r2SCAN+rVV10 gives a Ti atom (bonded to 4 F, and to Co of the surface) of intact adsorbed TiF4 on clean Si-Co-Si trilayer-terminated CoSi2(111) (at a coverage of 0.91/nm²) a length of the shortest titanium–fluorine bond of 1.76 Å, a d_max(Ti–F) of 2.04 Å, a distance from adsorbate Ti to the bonded surface Co atom of 2.45 Å and a height h above the top non-H atom of the adsorbate-free slab of 1.9 Å.

HSE06 hybrid DFT gives a trivalent silicon defect bonded to three oxygen atoms near the interface of SiO2 on the polar faces of 4H-SiC (4.6 Å into the amorphous SiO2 from interface 1, the Si face, (0001), of 4H-SiC against SiO2, total charge 0, reaction: Si• + H2O → Si-OH + H) (remark: one path at one site in one model; not checked against measurements) a relative energy of the initial state (zero: separated neutral dangling bond and H2O gas molecule) of -0.06 eV and a final-state energy on the reaction path, measured from the unreacted neutral dangling bond and isolated H2O of -0.52 eV.

DFT (PBEsol) predicts that In-substituted AlN in the rocksalt structure (In cation-site fraction 8.33%) (unstressed, disorder represented by a single Al44In4N48 quasirandom cell) (remark: not checked against measurements) has a lattice parameter a of 4.110 Å.

RPBE on rescaled rev-vdW-DF2 geometries gives Ag in place of one Si atom 4.4 Å below the Co/Si-terminated CoSi(100) surface (remark: the same calculation in rev-vdW-DF2 missed its lab check on pure metals; the clean slab may be magnetic) a ΔE_sub (Ag from Ag(s), Si to Si(s)) of 3.10 eV.

PBE0-D3(BJ)//ωB97X-D3(BJ) predicts that gaseous CrO2I2 (name: diiododioxochromium) (remark: not checked against measurements; the double hybrid and the other functionals disagree) has a vertical ionisation energy (VIE) of 9.59 eV, a first adiabatic ionization energy (cation relaxes to a rearranged structure) of 9.58 eV and an adiabatic electron affinity of 4.01 eV.

HISS predicts that a regular Si-Si bond with added H and OH near the interface of SiO2 on Si(001) (model 2) (1.9 Å on the silicon side of interface no. 1) (remark: one site in one model; a lower structure may be missing; not checked against measurements) has a binding energy (positive if bound) relative to a free H atom and a free OH radical (charge 0 before and after) of 6.06 eV, a binding energy (positive if bound) relative to a free H atom and a free OH radical (Fermi level at the VBM of Si) of 6.06 eV, a binding energy (positive if bound) relative to a free H atom and a free OH radical (Fermi level at mid-gap of Si) of 6.06 eV and a binding energy (positive if bound) relative to a free H atom and a free OH radical (Fermi level at the CBM of Si) of 6.06 eV.

r2SCAN+rVV10//rev-vdW-DF2 gives HfCp(NH) adsorbed on Hf/N-terminated HfN(100) (remark: the same calculation in rev-vdW-DF2 missed its lab check; the program warned about an electronic state) a ΔE_form (ref. Hf(s), CH4(g), NH3(g), H2(g)) of 3.31 eV.

HSE06 on r2SCAN+rVV10 geometries gives a protonic defect (H⁺ bound to N) at the 180° domain wall parallel to (21-30) in wurtzite AlN (IDB* structure, kink-kink separation 2.5 cells, kink-mediated wall motion using the existing kinks, defect charge state q = +1, areal density 1/(82 Å²) on the wall) (remark: not checked against measurements; the defect partly reverses its neighbours; uncorrected for its images' field, which can attract the wall) an activation energy for the domain wall to step through the defect (easier direction) of 0.792 eV, an Ea for the wall step through the defect, harder direction of 0.795 eV, an overall energy barrier for the domain wall to pass the defect, easier direction of 1.571 eV and a largest overall uphill energy for the domain wall to get past the defect, harder of the two directions of 1.672 eV.